Task: estimate the r²SCAN+D3(BJ) result for I$_2$Sr$_2$Te [C2/m, #12].
Answer: volume 42.2 Å³/atom

Task: estimate the MACE-MPA-0 (machine-learned potential) result for neutral antisite copper on the iron sublattice in CuFe$_2$Ni$_9$ [P4/mmm, #123] (relative to the pure elements, supercell of 48 atoms).
Answer: formation energy E$_f$ 0.52 eV

Task: estimate the r2SCAN result for the (110) surface of MgHfPt2Bi2 [I-42d] (6.8 Å film).
Answer: electron work function 4.24 eV

Q: What does r²SCAN-L give for lead incorporated on the bismuth sublattice in Bi$_2$Pd$_4$Sb$_2$Sr$_3$ [P$\bar{3}$m1, #164] (substituted fraction x = 1/8) (remark: doubtful: it includes the strain energy of another functional's geometry)?
A: The substitution energy E$_{sub}$ is -0.07 eV.

Task: estimate the CAM-B3LYP+SOC result for ordered PbS$_{0.75}$Te$_{0.25}$ [Cm, #8] (remark: doubtful: the k-points may have missed a band edge, or a crossing of bands).
Answer: calculated largest spacing between adjacent energy levels near the Fermi level 2.646 eV and calculated energy separation between the highest filled and lowest empty states 2.646 eV

Task: estimate the r²SCAN+rVV10 result for zinc incorporated on the chromium sublattice (site 1 of 2) in Cr$_2$O$_6$ScV [R3, #146] (substituted fraction x = 1/8).
Answer: calculated energy separation between the highest filled and lowest empty states 0.000 eV

Q: What does PBEsol give for niobium incorporated on the molybdenum sublattice in Chevrel-phase Mo$_3$S$_4$ (substituted fraction x = 1/12)?
A: The substitution energy E$_{sub}$ is -0.51 eV.

Task: estimate the vdW-DF2 result for a neutral oxygen monovacancy in BaGaIrO$_6$ [P312, #149] (relative to the pure elements, supercell of 27 atoms) (remark: doubtful: it includes the strain energy of another functional's geometry).
Answer: formation energy E$_f$ 1.41 eV

Task: estimate the PBEsol result for In$_2$TaTi$_5$ [I4/mmm, #139].
Answer: volume 17.7 Å³/atom

Task: estimate the PBEsol result for silver incorporated on the palladium sublattice in BCuPd$_3$Sr [P6/mmm, #191] (substituted fraction x = 1/18).
Answer: substitution energy E$_{sub}$ 1.17 eV

Q: What does WC give for the (110) facet of La$_2$MgO$_4$ [Cmce, #64] (5.0 Å slab)?
A: The ionization energy is 4.22 eV.

Q: What does PBEsol give for a neutral rubidium monovacancy in ClKORb$_2$ [Cmcm, #63] (relative to the pure elements, supercell of 30 atoms)?
A: The formation energy E$_f$ is 1.98 eV.

Task: estimate the HISS result for the (110) facet of AsBaCu [I4$_1$md, #109] (6.2 Å slab).
Answer: calculated band-gap energy 1.32 eV

Task: estimate the r2SCAN result for the (001) facet of C$_3$Nb$_2$Ti$_2$ [C2/m, #12] (15.8 Å slab).
Answer: near-Fermi-level density of states (DOS, window half-width ≈ 0.2 eV) 0.522 states/eV per atom

Q: What does PBEsol+D3(BJ) give for the (110) surface of B2NP [Pmc21] (10.0 Å film)?
A: The CBM depth below vacuum is 4.24 eV.

Task: estimate the HISS result for the (11-20) surface of NaGeBiTe3 [P3m1] (6.5 Å film).
Answer: calculated lowest direct band-gap energy E$_{dir}$ 1.227 eV

Q: What does PBEsol+D3(BJ) give for Au$_4$In$_5$Sn$_3$ [Fmm2, #42]?
A: The near-Fermi-level density of states (DOS, window half-width ≈ 0.4 eV) is 0.359 states/eV per atom.

Task: estimate the PBEsol result for NTi$_3$Zn [P6$_3$/mmc, #194].
Answer: C$_{33}$ 316.7 GPa, C$_{44}$ 63.94 GPa, Poisson's ratio (Hill) 0.243, longitudinal acoustic velocity (polycrystalline average) 6.963 km/s, isotropic aggregate V$_S$ 4.054 km/s and Debye temperature (elastic) 564.6 K

Task: estimate the r2SCAN result for the (10$\bar{1}$0) facet of Hf$_6$Ti$_2$Zr [P6/mmm, #191] (4.2 Å slab).
Answer: near-Fermi-level density of states (DOS, window half-width ≈ 0.2 eV) 1.635 states/eV per atom

Q: What does r2SCAN give for the (010) facet of CrIn$_2$O$_8$Te [Cmmm, #65] (10.3 Å slab)?
A: The maximum spin magnetic moment on a single atom is 1.903 μB.

Q: What does vdW-DF3-opt2 give for a neutral Y-on-Mg antisite in Mg3Y [Pm-3m] (32-atom cell, Y-rich) (remark: doubtful: it includes the strain energy of another functional's geometry)?
A: The formation energy E$_f$ is 0.19 eV.

Task: estimate the HISS+SOC result for BaSn2O3 [C2/c] (remark: doubtful).
Answer: average electron effective mass 0.56 mₑ

Q: What does r2SCAN give for ordered SnSi$_{2.5}$Ge$_{0.5}$C$_3$ [R3m, #160]?
A: The near-Fermi-level density of states (DOS, window half-width ≈ 0.4 eV) is 0.084 states/eV per atom.

Q: What does r2SCAN give for the (001) facet of Fe$_2$NiSe$_4$ [C2/m, #12] (5.2 Å slab) (remark: doubtful)?
A: The calculated band-gap energy is 0.00 eV.